Calculated properties

formula, space group, system, theory, remark, result
AgInTe2, No. 122, tin dopant on an indium site, r²SCAN+rVV10 with HSE06 band edges, -, "zero-phonon line energy E_ZPL for capture of a hole by the defect with charge 0 0.79 eV; Franck–Condon relaxation energy on hole trapping by the 0 charge state 0.19 eV; average phonon energy for hole capture in charge state 0 14 meV; HR factor S, lower limit (h⁺ capture, charge state 0) 13.5; classical barrier ΔEb for non-radiative hole capture in the 0 charge state 0.46 eV; luminescence peak if a centre of charge 0 captures a hole radiatively 0.60 eV"
MgBe2Te3, No. 9, nickel dopant on a magnesium site, r²SCAN+rVV10 with HSE06 band edges, -, zero-phonon line energy E_ZPL for capture of a hole by the defect with charge -1 1.47 eV; Franck–Condon relaxation energy on hole trapping by the -1 charge state 0.14 eV; luminescence peak if a centre of charge -1 captures a hole radiatively 1.33 eV; PL band width W(300 K) for hole capture by the -1 state 0.20 eV
Ba2LaTaO6, No. 12, chromium dopant on a tantalum site, r²SCAN with HSE06 band edges, -, "zero-phonon line energy E_ZPL for capture of a hole by the defect with charge -2 2.72 eV; Franck–Condon relaxation energy on hole trapping by the -2 charge state 0.88 eV; average phonon energy for hole capture in charge state -2 68 meV; HR factor S, lower limit (h⁺ capture, charge state -2) 13.0; classical barrier ΔEb for non-radiative hole capture in the -2 charge state 0.96 eV; luminescence peak if a centre of charge -2 captures a hole radiatively 1.84 eV"
orthorhombic ZnGeN2, Pna21, Ge vacancy, r²SCAN with HSE06 band edges, further charges may be stable, zero-phonon line energy E_ZPL for capture of a hole by the defect with charge 0 1.68 eV; Franck–Condon relaxation energy on hole trapping by the 0 charge state 0.67 eV; luminescence peak if a centre of charge 0 captures a hole radiatively 1.01 eV; PL band width W(300 K) for hole capture by the 0 state 0.52 eV